First-principles data

Compound, System, Method, Remark, Result
V_O with added N near the a-Al2O3/a-InGaZnO4 interface, "in the amorphous Al2O3, 0.6 Å away from interface 1", r²SCAN, one site in one model; the passivant doesn't stay bonded at the defect; includes a wider rearrangement of the stack; its depth differs with its charge; the same calculation in HSE06 missed its lab check, thermodynamic transition level ε(+4/-1) relative to the valence band maximum of amorphous InGaZnO4 1.04 eV
C on O's site near the interface of amorphous SiO2 on amorphous InGaZnO4, 2.5 Å into the amorphous InGaZnO4 from interface 2, TASK, one site in one model; one charge is only metastable; the glass itself may hold the carrier; includes a wider rearrangement of the stack; an unsure charge correction; the same calculation in HSE06 missed its lab check, thermodynamic transition level ε(+6/+5) relative to the valence band maximum of amorphous InGaZnO4 2.65 eV
Ga_Hf near the a-HfO2/a-InGaZnO4 interface, "2.0 Å from interface 2 in a-HfO2, coordinated by 6 O", TASK, one site in one model; one charge is only metastable; the glass itself may hold the carrier; the same calculation in HSE06 missed its lab check, thermodynamic transition level ε(0/-1) relative to the valence band maximum of amorphous InGaZnO4 0.00 eV